9R-BaMnO3 (R-3m)
functional: r²SCAN+U shifted to the HSE06 gap
optical absorption edge at 1 μm⁻¹ (direct transitions only): 3.72 eV
theoretical onset energy in excess of the band gap E_g: 0.16 eV
optical absorption edge at 10 μm⁻¹ (direct transitions only): 3.79 eV
direct optical absorption coefficient α at λ = 589 nm: 0.00 per μm
ideal solar cell efficiency for a 0.5 μm thick absorber with direct absorption only: 0.5 %

Ti2CrIr intermetallic (P4/mmm), iridium-193 Mössbauer spectra
functional: r²SCAN
Ir IS vs. Ir metal: 1.36 mm/s

Ta3Se4 (tantalum selenide) (P6_3/m)
functional: r²SCAN
unscreened Drude plasma frequency ħω_p: 1.96 eV
minimum unscreened plasma energy over polarizations: 0.61 eV
lowest plasmon excitation energy: 21.34 eV
opaque-surface solar absorptance α_sol: 61 %
daylight transmittance of a 10 nm film: 33 %
hyperbolic bandwidth: 0.25 eV

Ba4MgAu3 intermetallic (Pmm2)
functional: r²SCAN
elastic constant C44: 8.8 GPa
elastic constant C55: 11.5 GPa
elastic constant C66: 12.7 GPa

Rb4Zr6BCl18 (C2/m)
functional: HSE
maximum absolute local magnetic moment on Zr (atomic-sphere integration): 0.10 μ_B

EuZn2P2 (europium zinc phosphide) (P-3m1)
functional: r²SCAN
opaque-surface solar absorptance α_sol: 67 %
daylight transmittance of a 10 nm film: 46 %
hyperbolic bandwidth: 0.00 eV
average interband ε₂ between 800 and 2500 nm: 4.8

ordered SrHf0.75Ti0.25O3 (P-1)
functional: r²SCAN
average volume of strontium atoms by Bader partitioning: 16.1 Å3
average volume of hafnium atoms by Bader partitioning: 9.7 Å3
average volume of titanium atoms by Bader partitioning: 6.9 Å3
average volume of oxygen atoms by Bader partitioning: 13.7 Å3

SrAsSe3 (P2_1/c)
functional: r²SCAN+rVV10
average volume of strontium atoms by Bader partitioning: 19.8 Å3
average volume of arsenic atoms by Bader partitioning: 17.8 Å3
average volume of selenium atoms by Bader partitioning: 33.9 Å3

Ba2YInSe5 (barium yttrium indium selenide) (Cmc2_1)
functional: r²SCAN+rVV10
bulk/shear modulus ratio: 1.75
longitudinal sound velocity v_L: 3.62 km s⁻¹
shear sound velocity: 2.06 km s⁻¹
mean sound velocity v_m: 2.29 km s⁻¹
T_D: 220 K
κ_L,min: 0.45 W m-1 K-1

MnTi2NbO8 (manganese titanium niobium oxide) (Cmmm)
functional: HSE
maximum absolute local magnetic moment on Mn (atomic-sphere integration): 3.36 μ_B

indium phosphide
functional: HSE
theoretical electronic band gap: 1.4 eV
experiment: band gap = 1.3 eV (300 K)

Y3Mg2Pt3 intermetallic (P6_3/mcm)
functional: r²SCAN
wavelength of the dip in R(λ): 440 nm
minimum reflectance of the dip: 36 %

C20H16N2O2 (P-1)
functional: r²SCAN+rVV10
shear modulus of elasticity: 7.2 GPa
Young's modulus E: 18.6 GPa
Poisson coefficient: 0.30
crystal density: 1.42 g/cc
B: 13.0 GPa
universal elastic anisotropy index: 11

SrCaAt4 (P2/m)
functional: r²SCAN+rVV10
m_e* along b: 0.25 m₀
electron effective mass along a direction 16° from [001]: 0.33 m₀
effective electron mass at 16° to the a* axis: 0.42 m₀

RbCaSbBr6 (P312), 121Sb Mössbauer spectrum
functional: r²SCAN+rVV10
Sb Mössbauer isomer shift with respect to InSb: -9.86 mm/s
e²qQ for Sb: 0.21 mm/s
principal component of the electric field gradient at the antimony site: -0.47 ×10²¹ V/m²
asymmetry parameter of the electric field gradient at Sb: 0.00

BiNiPaO6 (bismuth nickel protactinium oxide) (P312)
functional: r²SCAN+U
E(VB) − E(VB−1) in the spin channel of the valence-band maximum: 0.00 eV